{"compound": "Zr6Co4GeSi5", "space_group": "Cm", "system": "neutral Si interstitial, 48-atom cell", "method": "r2SCAN meta-GGA", "density of states N(E) averaged over approximately E_F ± 0.4 eV [states/eV per atom]": 0.654}
{"compound": "C49 TiSi₂", "space_group": "#63", "system": "(001) slab, film 8.9 angstroms in thickness", "method": "DFT (PBE)", "vacuum work function [eV]": 4.47, "experiment": "TiSi2 (Fddd): work function = 3.95 eV"}